First-principles data

Compound  Symmetry  Case  Functional  Remark  Vacancy trapping energy of interstitial boron neglecting zero-point energy (positive when trapping is favorable) [eV]  B–vacancy binding energy (relative to interstitial B, positive for attraction, with r2SCAN ZPE correction) [eV]
Ta₂AlC  P6₃/mmc  B at a vacancy trap on the C sublattice, boron with 6 Ta in its first coordination shell  RPBE on rescaled r2SCAN geometries  not checked against measurements; the lowest interstitial has a host atom off its site, which may take a high barrier to reach; in the undisturbed crystal it would dissolve less, bind to vacancies more strongly and perhaps move faster  2.88  2.87